Simulation summary

1. gas-phase dissociation Pt(MeCp)Me2(NH2)⁺ → Pt(MeCp)Me(NH2)⁺ + CH3: ωB97M-V//ωB97X-D3(BJ) (remark: not checked against measurements) dissociation energy at 0 K 1.32 eV
2. the gas-phase dissociation TeCl(NEt2)⁺ → Te(NEt2)⁺ + Cl: ωB97M-V//ωB97X-D3(BJ) (remark: not checked against measurements; a ground state's spin is unsure; spin-contaminated; the ion is at best metastable) dissociation energy at 0 K 2.40 eV
3. gas-phase dissociation IrCp(CO)(NCMe)⁻ → Ir(CO)(NCMe) + Cp⁻, NCMe: acetonitrile: ωB97M-V//ωB97X-D3(BJ) (remark: not checked against measurements; the ion may have a lower form) dissociation energy at 0 K 1.91 eV
4. gas-phase dissociation MgCp(SiH3)⁺ → MgCp + SiH3⁺: ωB97M-V//ωB97X-D3(BJ) (remark: not checked against measurements) dissociation energy at 0 K 2.41 eV